r²SCAN ΔSCF on r²SCAN+rVV10 geometries gives a surface Ti atom (bonded to H and 8 Si, and to Si of the adsorbate; level with the adsorbate-free surface's top heavy atom) beside reacted SiH2I2 (split into SiH2 (on Si and Ti) and 2 × I (on Ti)) on pristine C54 TiSi2(001) (adsorbed at an areal density of 0.64/nm²) (remark: its lab check passed, but had no case like this; the thin slab distorts; the surface is metastable, as it has a lower form; its calibration, in a metal, may not carry over; other products may be lower) a core-level Ti 2p3/2 binding energy (from the Fermi level, calibrated to one measured line) of 453.86 eV. scalar-relativistic ωB97M-V gives an isolated pair of neutral Ar and Cs atoms (lowest electronic state found, relative to the separate atoms) (remark: not checked against measurements) an interaction energy (3.25 Å apart) of 0.121 eV, an interaction energy (3.5 Å apart) of 0.056 eV and an interaction energy (3.75 Å apart) of 0.030 eV. DFT-PBEsol gives Cl on the O site in wurtzite BeO (net charge +1 e) an on-site force constant of Cl (softest direction) of 16.9 eV/Å², an on-site force constant of Cl (intermediate direction) of 17.5 eV/Å² and an on-site force constant of Cl (stiffest direction) of 17.5 eV/Å². HSE06-D3(BJ)//r²SCAN+rVV10 predicts that the reaction Ga* + 3 F* + 2 HCl(g) → Ga vacancy + GaFCl2(g) + 2 HF(g) at a top Ga atom (originally bonded to 5 F) on GaF3(01-12) slab at its fivefold-coordinated site (simulation cell with a 2.01 nm² cross-section parallel to the surface) (remark: r2SCAN+rVV10 missed its lab check on which materials etch) has an overall reaction energy per atom removed of 3.31 eV. LAK gives interstitial H in a stack of amorphous HfO2 between W(110) electrodes (1.6 Å from the electrode's outer plane at interface 1, 8.8×10¹³ per cm²) (remark: one site in one model; not checked against measurements) a formation energy at the electrode's Fermi level (against H2 molecules) of -0.72 eV. ωB97M-V//ωB97X-D3(BJ) predicts that the gas-phase ion-pair formation e⁻ + Et2S2 → CH3CHSSCH2CH3⁺ + H⁻ + e⁻ (parent molecule: diethyl disulfide) (remark: not checked against measurements) has a thermochemical threshold energy at 0 K of 9.65 eV. PBEsol (partly with r²SCAN force constants) + T-matrix predicts that substitutional Au in diamond cubic Si (net charge +1 e) (remark: not checked against measurements; rough, as its electronic state depends on the k-points; the force constants are rough; sensitive to a small gap between the defect's levels) has a resonant phonon-scattering frequency of 1.1 THz. HSE06 on r²SCAN geometries gives an In atom (bonded to 5 O; 3.63 Å from the defect) at an O vacancy (charge +2; the missing O was bonded to 1 In and 2 Ga; nearest metals In at 2.1 Å, Ga at 2.6 Å, Ga at 2.7 Å, Zn at 3.2 Å and In at 3.3 Å) in amorphous In-Ga-Zn oxide (In:Ga:Zn = 2:1:1) (remark: such values missed their lab check, which had only other elements; a learned potential made the glass) a quadrupole coupling C_Q of ¹¹⁵In of 261 MHz. transition-state theory on HSE06-D3(BJ)//r²SCAN+rVV10 predicts that the reaction Si-H* + Si2H6 → Si-SiH2(SiH3)* + H2 on (2×1)-reconstructed Si0.5Ge0.5(100) with each dimer atom capped by one H (at a gas pressure of 10 Pa, in a 1.22 nm² simulation cell) (remark: r2SCAN+rVV10 missed its lab check on sticking probabilities; one random arrangement of the alloy; other bonds change too; with estimated vibrations) has a log10 of the rate constant of the reaction from the adsorbed state in s⁻¹ (250 °C) of -8.2. r²SCAN+rVV10 predicts that fluorinated α-Al2O3(0001) (15.3 bridging F/nm²) after adsorption of 4.4 HF/nm² (simulation cell with a 1.37 nm² cross-section parallel to the surface) (remark: a rebuilt layer, which a real surface needn't reach) has a shift of the vacuum level from the unmodified surface (against the potential deep in the slab) of -0.32 eV. RPBE gives a single Rh adatom at an A step (with a square microfacet), with Ta in every second site of its edge, of Rh(111) (remark: the same calculation in r2SCAN+rVV10 missed its lab check on metal adatoms; the added element's arrangement is assumed) an adsorption energy at the step's foot, from the free atom (negative if bound) of -5.117 eV. RPBE on rescaled r²SCAN geometries gives a free-standing (111) slab, 1.12 nm thick, of RuAl [Pm-3m] (13-atomic-layer slab, Al termination on both surfaces, ordered H overlayer adsorbed on the upper one at a coverage of 6.5 atoms/nm², 300 K, current ∥ [10-1]) (remark: not checked against measurements) a ballistic conductance per width of 11.3 G₀/nm, a ballistic conductance per cross-sectional area of 0.770 ×10¹⁵ S/m², a ratio to the bulk's ballistic conductance per area of 0.580, a ratio to the bulk's conductivity (at the same constant relaxation time) of 0.327 and a ratio to the clean film's ballistic conductance (along the same crystal direction) of 1.06. HISS predicts that an N dangling bond (backed by two Si) near the interface of SiO2 on Si3N4 (model 2) (5.1 Å into the amorphous Si3N4 from interface 1, Fermi level at the VBM of amorphous Si3N4, against H2 molecules) (remark: one site in one model; not checked against measurements) has a formation energy from the H-passivated site (charge +1) of 2.11 eV, a formation energy from the H-passivated site (charge 0) of 2.74 eV and a formation energy from the H-passivated site (charge -1) of 4.38 eV. HSE06 on r²SCAN geometries gives an O atom (bonded to 1 In, 1 Ga and 2 Zn; 2.99 Å from the defect) at an O vacancy holding two H (charge 0; as two H on metals; the missing O was bonded to 1 Ga and 2 Zn; nearest metals Zn at 1.8 Å, Zn at 1.9 Å, Ga at 2.4 Å, Zn at 3.3 Å and Ga at 3.3 Å) in amorphous In-Ga-Zn oxide (In:Ga:Zn = 1:1:4) (remark: such values missed their lab check; a learned potential made the glass) a quadrupole coupling C_Q of ¹⁷O of -2.59 MHz. DFT-HSE06 gives O interstitial near the amorphous Al2O3/amorphous InGaZnO4 interface (1.5 Å deep in the amorphous InGaZnO4 measured from interface #1, number of bonds: 1 to O for charge +2 e, 1 to Al and 1 to Ga for charge -2 e) (remark: one site in one model; one charge is only metastable; the glass itself may hold the carrier; includes a wider rearrangement of the stack; the defect moves or rebonds away from this site; not converged with the cell's size; its depth differs with its charge; this method missed its lab check) a transition level above valence band of amorphous InGaZnO4 (-1/-2) of -0.29 eV, a transition level below conduction band of amorphous InGaZnO4 (-1/-2) of 2.92 eV, a transition level above valence band of amorphous Al2O3 (-1/-2) of -0.69 eV and a transition level below conduction band of amorphous Al2O3 (-1/-2) of 6.13 eV. rev-vdW-DF2//PBE0-D3(BJ) gives the gas-phase reaction cyclo[C(CCH)CHCHCHCHCH] → cyclo[C(CCH)CHCHCCHCH] + H (remark: not checked against measurements) a reaction enthalpy at 298 K of 466.8 kJ/mol. r²SCAN+rVV10 predicts that wurtzite-type GaN with lutetium substituted on 16.7% of the cation sites ((0001) layer under equibiaxial strain of -2%, one Ga40Lu8N48 special quasi-random cell, domain-wall-free polarity inversion through the h-BN-like layered structure) has a mean travel of the anions relative to the cations of 1.335 Å and an effective charge of an anion over its travel of -2.91 e. DFT-r2SCAN predicts that SiGe (F-43m) with Sb on 0.926% of the Ge sites (2.2×10²⁰ cm⁻³) (ordered alloy, periodic array of neutral dopants, at the undoped r2SCAN lattice, no spin-orbit coupling) (remark: not checked against measurements) has a Fermi level above the conduction band edge of 0.105 eV. transition-state theory on rev-vdW-DF2//r²SCAN+rVV10 gives the reaction O-H* + Hf(NO3)4 → O-Hf(NO3)3* + HNO3 at a full inhibitor layer of (dimethylamino)trimethylsilane (bound by SiMe3(NMe2) + H* → SiC3H9* + C2H7N; 2.8 per nm²) on amorphous SiO2 with 4.1 OH per nm² (1.45 nm² cell, gas at 10 Pa) (remark: not checked against measurements; one patch of a glass that a learned potential made; the slab has a lower form; with estimated vibrations) a log10 of the rate constant of the reaction from the adsorbed state in s⁻¹ (250 °C) of -11.2. PBE0-D3(BJ)//ωB97X-D3(BJ) predicts that the gas-phase dissociative electron attachment e⁻ + AlMe2(hfac) → AlMe(hfac) + CH3⁻ (hfac: hexafluoroacetylacetonato) (remark: not checked against measurements) has a thermochemical threshold energy at 0 K of 2.58 eV. r²SCAN+rVV10 gives the reaction O-ZrCl3* + H2O → O-ZrCl2(OH)* + HCl (co-reactant's ligand exchange; following O-H* + ZrCl4 → O-ZrCl3* + HCl; the grafted Zr is bonded to one O and one OH of the surface) on amorphous InGaZnO4 with 6.9 OH/nm² (cell cross-section 1.16 nm² parallel to the surface) (remark: one patch of a glass that a learned potential made; other bonds change too; the reference surface relaxed to a lower form) a H-Cl distance at the transition state (a bond that the reaction forms) of 1.33 Å, a Zr-O distance at the transition state (a bond that the reaction forms) of 1.98 Å, a O-H distance at the transition state (a bond that the reaction breaks) of 1.68 Å, a Zr-Cl distance at the transition state (a bond that the reaction breaks) of 3.31 Å and a lower bound on the transition state's imaginary frequency of 33 cm-1. rev-vdW-DF2 with HSE06 band edges predicts that Zn at an interstitial site in anosovite-type Ta3N5 (using elemental reference phases for the atomic chemical potentials) (remark: a lower state may be missing; not checked against measurements) has a formation energy with Fermi level in mid gap of -0.11 eV and a most stable charge with Fermi level in mid gap of 2 e. CCSD(T)//ωB97X-D3(BJ) gives gaseous Sn(OH)4 (name: tetrahydroxotin) (remark: not checked against measurements) a vertical ionization energy of 11.82 eV, an adiabatic ionization energy of 10.82 eV, a vertical electron affinity of 0.31 eV, an adiabatic electron affinity of 0.98 eV and an anion vertical detachment energy of 2.72 eV. optB88-vdW//rev-vdW-DF2 predicts that the reaction CHNH2* → CNH2* + H* on Si-terminated NbSi2(10-12) (remark: the same calculation in rev-vdW-DF2 missed its lab check; the surface itself rearranges) has an activation barrier from the adsorbed reactant of 0.85 eV.